First-principles data

According to harmonic transition-state theory on rev-vdW-DF2, the decomposition of adsorbed BH₂N(C(CH₃)(NCH₃))(CH₃) to adsorbed N,N'-dimethylacetamidinate and adsorbed BH₂ over Ni(111) (Me-amd: N,N'-dimethylacetamidinate) (remark: this method missed its lab check on barriers) has a log10 of the forward rate coefficient in s⁻¹ at 200 °C of 4.5, a log10 of the forward rate coefficient in s⁻¹ at 300 °C of 6.1, a log10 of the forward rate coefficient in s⁻¹ at 400 °C of 7.2, a log10 of the backward rate constant in site⁻¹ s⁻¹ at 300 °C and unit coverages of 9.8 and a log10 γ at 300 °C, γ = reaction probability per gas-surface collision of 0.0. According to scalar-relativistic r2SCAN, a neutral Sr atom interacting with a neutral La atom in vacuum (lowest state identified, atoms colliding head-on, vs. initial relative kinetic energy) (remark: not checked against measurements; r2SCAN's free La atom has a configuration that isn't the lowest in CCSD(T)) has a distance of closest approach at 1 eV of 2.416 Å, a distance of closest approach at 3 eV of 2.187 Å, a distance of closest approach at 10 eV of 1.893 Å, a distance of closest approach at 30 eV of 1.598 Å and a distance of closest approach at 100 eV of 1.263 Å. Experimentally, Si (Fd-3m) has a defect level below the conduction band of 0.069 eV (for Bi, donor, ground state). Experimentally, Si (diamond, Fd-3m) has a defect level below the conduction band of 0.069 eV (for Bi, 300 K, donor). At the DD-r2SCAN level, the Bi_Si defect in Si-I (overall spin moment 0 μB when the defect charge is +1, 1 μB when it is 0) (remark: depends on the cell's size) shows a charge-state transition level (+/0) referenced to the VBM of 1.06 eV and a charge-state transition level (+/0) under the CBM of 0.09 eV. At the HSE06 level, a peroxide defect formed by hole self-trapping (charge state +2) in low-density a-InGaZnO₄ (5.24 g/cm³) (averaged over VBM sites) (remark: a learned potential made the glass; not checked against measurements, and a related check on crystals missed) shows a charge-state transition level (2+/0) under the CBM of 1.86 eV and a charge-state transition level (2+/0) referenced to the VBM of 0.65 eV. According to r2SCAN+rVV10//rev-vdW-DF2, the CH₂CH₂OH adsorbate on Ru(0001) precovered with ethylcyclopentadienyl at an areal density of 1.9 nm⁻² (slab cell with a surface area of 1.59 nm²) (remark: the same calculation in rev-vdW-DF2 missed its lab check on clean surfaces; the clean surface's cell may differ in width) has a shift in adsorption energy vs. the clean surface (positive if weaker) of 0.26 eV. According to HSE06 (relaxed in HSE06) + transition-state theory with r2SCAN prefactors, an interstitial H2 molecule in amorphous In-Zn oxide (In:Zn = 1:3) (mean over sites beside voids) (remark: a learned potential made the glass; not checked against measurements) has a log10 of the per-second rate, lowest barrier, for H₂ → metal-site H + hydroxyl at charge 0 and 100 °C of 8.1, a log10 of the per-second rate, lowest barrier, for H₂ → metal-site H + hydroxyl at charge 0 and 250 °C of 9.3 and a log10 of the per-second rate, lowest barrier, for H₂ → metal-site H + hydroxyl at charge 0 and 400 °C of 9.9. According to LDA on r2SCAN+rVV10 geometries, a t-HfO₂ (001) slab in vacuum (P42/nmc, 8 cation layers) (indexing cell 3.6 Å × 3.6 Å × 5.2 Å, H₂O uptake of 2 per 25 Å² per side) (remark: the same calculation in r2SCAN+rVV10 missed its lab check; it may have no barrier to the lower form; only metastable) has a specific surface energy (mean of both faces, relative to the crystal and free H2O at 0 K) of -0.29 J/m² and a reaction energy per H₂O taken up by the bare film (negative if exothermic) of -1.626 eV. According to rev-vdW-DF2, the reaction (Cp)* → CHCHCHCHCH* on Rh(111) precovered with 3.0 I per nm² (1.01 nm² cell) has a transition-state C–C bond length for the bond being broken of 1.99 Å, a magnitude of the imaginary vibrational wavenumber at the saddle point, slab kept rigid of 515 cm-1, a Q_ads^TS (Bader, net) of -0.31 e and a zero-point energy correction to the forward activation energy of -0.09 eV. At the ωB97M-V//ωB97X-D3(BJ) level, the gas-phase dissociation SiCpF⁺ → SiCp⁺ + F (remark: not checked against measurements) shows a ΔE_diss(0 K) of 2.88 eV. According to r2SCAN, a Ga atom (bonded to 5 O; 3.29 Å from the defect) at interstitial H (charge -1; as a hydroxyl; nearest metals Ga at 2.4 Å, Ga at 2.5 Å, Ga at 2.9 Å, In at 3.1 Å and Ga at 3.3 Å) in amorphous mixed oxide of indium, gallium and zinc in the atomic proportions 1:4:1 (remark: not checked against measurements; a learned potential made the glass; metals trap two of the electrons, and in HSE06 such forms are almost never as stable as charge +1; without the cell's charged background, about 0.2 eV higher per unit of positive charge; with the core hole its sign may differ) has an initial-state Ga 1s core-level shift (CLS) from the mean Ga binding energy in the defect-free film of 0.19 eV and a Ga 1s binding energy shift in the initial-state approximation, relative to the same atom without the defect of 0.22 eV. At the scalar-relativistic PBE0 level, a neutral Te atom interacting with a neutral Pb atom in vacuum (state: lowest found, energy reference: free atoms) (remark: not checked against measurements) shows an interaction energy at a separation of 0.9 Å of 589.1 eV, an interaction energy at a separation of 1 Å of 373.4 eV and an interaction energy at a separation of 1.1 Å of 238.5 eV. At the ωB97X-D3(BJ) level, gaseous Si(OCH3)2(CH2CH2CH3)(Si(OSiH3)3) shows a magnitude of the dipole moment of 1.90 D. According to ωB97M-V//ωB97X-D3(BJ), gaseous NiF2 (name: nickel difluoride) (remark: not checked against measurements; an electronic state is unsure) has a VDE of the anion of 2.42 eV. According to harmonic transition-state theory on RPBE//rev-vdW-DF2, the reaction AlCpI* → AlI* + (Cp)* on Al/Rh-terminated RhAl(110) has a log10 of the forward rate coefficient in s⁻¹ at 200 °C of 11.3, a log10 of the forward rate coefficient in s⁻¹ at 300 °C of 11.7, a log10 of the forward rate coefficient in s⁻¹ at 400 °C of 12.0 and a log10 of the backward rate constant in site⁻¹ s⁻¹ at 300 °C and unit coverages of 9.7. At the B2GP-PLYP-D3(BJ)//ωB97X-D3(BJ) level, the gas-phase dissociative electron attachment e⁻ + SbH2(NEtMe) → SbH(NEtMe)⁻ + H (remark: not checked against measurements) shows a thermodynamic energy threshold E_thr at 0 K of 1.47 eV. According to HISS, a stack of HfO2/SiO2 on Si0.5Ge0.5(001) strained to Si (interface 2, the first interface of SiO2 with HfO2) (remark: one small model of the interface; the alloy is an ordered stand-in; the same calculation in HSE06 missed its lab check) has a hole barrier from the VBM of amorphous SiO₂ to the VBM of amorphous HfO₂ (valence band offset) of -0.39 eV and an electron barrier height from the amorphous SiO₂ CBM to the amorphous HfO₂ CBM of -1.80 eV.